Simulation summary

| crystal | theory | remark | result |
|---|---|---|---|
| Fm-3m CaS(100) on P63/mmc MoS2(0001) | r²SCAN+rVV10 with HSE06 band edges | - | valence-band offset (CaS minus MoS2) 0.196 eV; conduction-band offset (CaS minus MoS2) 2.15 eV |
| P41212 SiO2(001) on P-1 HfZrO4(001) [baddeleyite (001)], lattice match 2 | r²SCAN+rVV10 with HSE06 band edges | - | valence-band offset (SiO2 minus HfZrO4) -1.09 eV; conduction-band offset (SiO2 minus HfZrO4) 1.10 eV |
| P42/nmc ZrO2(001) on P4/nmm BiOF(001) | r²SCAN+rVV10 with HSE06 band edges | - | valence-band offset (ZrO2 minus BiOF) -0.135 eV; conduction-band offset (ZrO2 minus BiOF) 1.35 eV |
| Fm-3m CdF2(110) on P2/c InTaO4(110) | r²SCAN+rVV10 with HSE06 band edges | - | valence-band offset (CdF2 minus InTaO4) -1.52 eV; conduction-band offset (CdF2 minus InTaO4) -1.65 eV |
| Fm-3m LiF(100) on Fd-3m Si(111), lattice match 2 | r²SCAN+rVV10 with HSE06 band edges | - | valence-band offset (LiF minus Si) -5.95 eV; conduction-band offset (LiF minus Si) 4.78 eV |
| I4/mmm BaO2(001) on Pnma CaZrO3(100) | r²SCAN+rVV10 with HSE06 band edges | - | valence-band offset (BaO2 minus CaZrO3) 0.0534 eV; conduction-band offset (BaO2 minus CaZrO3) -1.72 eV |
| Fm-3m BaF2(111) on P-3m1 SrMg2As2(0001), lattice match 2 | r²SCAN+rVV10 with HSE06 band edges | - | valence-band offset (BaF2 minus SrMg2As2) -6.01 eV; conduction-band offset (BaF2 minus SrMg2As2) 0.968 eV |
| Fm-3m SrO(100) on I4/mmm Ba2ZrS4(001) | r²SCAN+rVV10 with HSE06 band edges | - | valence-band offset (SrO minus Ba2ZrS4) -0.643 eV; conduction-band offset (SrO minus Ba2ZrS4) 2.77 eV |
| F-43m InP(110) on P63/mmc SrIn2P2(10-10) | r²SCAN+rVV10 with HSE06 band edges | - | valence-band offset (InP minus SrIn2P2) -1.45 eV; conduction-band offset (InP minus SrIn2P2) -1.08 eV |
| P-3m1 MgI2(0001) on R-3m Sr2NI(0001) | r²SCAN+rVV10 with HSE06 band edges | - | valence-band offset (MgI2 minus Sr2NI) -0.587 eV; conduction-band offset (MgI2 minus Sr2NI) 0.752 eV |
| Fm-3m KH(100) on Pmc21 AlInN2(100) [wurtzite (11-20)] | r²SCAN+rVV10 with HSE06 band edges | - | valence-band offset (KH minus AlInN2) -2.67 eV; conduction-band offset (KH minus AlInN2) -0.683 eV |
| R-3m BaNiF6(10-10) on I23 Bi12GeO20(100) | r²SCAN+rVV10 with HSE06 band edges | - | valence-band offset (BaNiF6 minus Bi12GeO20) -2.24 eV; conduction-band offset (BaNiF6 minus Bi12GeO20) -1.63 eV |
| Fm-3m RbCl(100) on I4/mmm Na2HgO2(001) | r²SCAN+rVV10 with HSE06 band edges | - | valence-band offset (RbCl minus Na2HgO2) -2.27 eV; conduction-band offset (RbCl minus Na2HgO2) 1.23 eV |
| Pnna BiTaO4(010) on Pbam Ca2SnO4(010) | r²SCAN+rVV10 with HSE06 band edges | - | valence-band offset (BiTaO4 minus Ca2SnO4) 0.254 eV; conduction-band offset (BiTaO4 minus Ca2SnO4) -0.00712 eV |
| P42/mnm MgH2(101) on C2/c CaAl4O7(100) | r²SCAN+rVV10 with HSE06 band edges | - | valence-band offset (MgH2 minus CaAl4O7) 0.976 eV; conduction-band offset (MgH2 minus CaAl4O7) -0.0233 eV |
| Fm-3m KF(100) on Immm CsS(101) | r²SCAN+rVV10 with HSE06 band edges | - | valence-band offset (KF minus CsS) -3.93 eV; conduction-band offset (KF minus CsS) 1.77 eV |
| C2/c NdNbO4(010) on Fd-3m Si(110), lattice match 4 | r²SCAN+rVV10 with HSE06 band edges | 4f levels left out | valence-band offset (NdNbO4 minus Si) -3.72 eV; conduction-band offset (NdNbO4 minus Si) 0.353 eV |
| Pbca PdSe2(001) on Fd-3m Ge(100) | r²SCAN+rVV10 with HSE06 band edges | - | valence-band offset (PdSe2 minus Ge) -0.529 eV |
| P-3m1 MgI2(0001) on Pnma Bi2S3(100) | r²SCAN+rVV10 with HSE06 band edges | - | valence-band offset (MgI2 minus Bi2S3) -0.671 eV; conduction-band offset (MgI2 minus Bi2S3) 1.84 eV |
| Fm-3m MgSe(100) on Cmce Bi2TeO6(010) | r²SCAN+rVV10 with HSE06 band edges | - | valence-band offset (MgSe minus Bi2TeO6) 1.50 eV; conduction-band offset (MgSe minus Bi2TeO6) 1.07 eV |
| Fm-3m ThO2(110) on Fd-3m La2Zr2O7(110) | r²SCAN+rVV10 with HSE06 band edges | - | valence-band offset (ThO2 minus La2Zr2O7) 0.291 eV; conduction-band offset (ThO2 minus La2Zr2O7) 0.775 eV |
| Pmc21 AlGaN2(010) [wurtzite (10-10)] on P42/mnm SnO2(110) | r²SCAN+rVV10 with HSE06 band edges | - | valence-band offset (AlGaN2 minus SnO2) 1.26 eV; conduction-band offset (AlGaN2 minus SnO2) 2.79 eV |
| Fdd2 Ag2O3(010) on I-43d Bi4Ge3O12(100) | r²SCAN+rVV10 with HSE06 band edges | - | valence-band offset (Ag2O3 minus Bi4Ge3O12) 0.227 eV; conduction-band offset (Ag2O3 minus Bi4Ge3O12) -2.65 eV |
| P-6m2 GaSe(0001) on F-43m AgI(110) | r²SCAN+rVV10 with HSE06 band edges | - | valence-band offset (GaSe minus AgI) 0.821 eV; conduction-band offset (GaSe minus AgI) 0.326 eV |